Calculated properties

Crystal & Case & Method & Remark & Result \\
\hline
solid Mn(C11H25NPTe)2 (C11H25NPTe has SMILES CC(C)[N-]P(=[Te])(C(C)(C)C)C(C)(C)C) & molecular crystal, space group P21/c, Z = 4 in the primitive cell & rev-vdW-DF2 & the crystal's bond lengths may be wrong, to judge by measurements & mean Mn-Te bond length 2.810 Å; mean Mn-N bond length 2.038 Å; mean Mn-P bond length 2.947 Å; shortest intermolecular H-H contact 2.12 Å; shortest intermolecular Te-H contact 3.04 Å; shortest intermolecular C-H contact 2.83 Å \\
second transition state in the aqueous oxidation of the Si-H bond of SiH2(NH2)-H (a cluster model of hydrogen-rich nitride or polysilazane) by H2O2 & 3 further explicit waters, etchant at 1 mol/L, multistep oxidation; at this point: H-O forms, Si-H breaks and O-O breaks & B3LYP-D4/C-PCM & - & Si-H distance (bond to the leaving group) 1.605 Å; magnitude of the imaginary frequency 701 cm-1 \\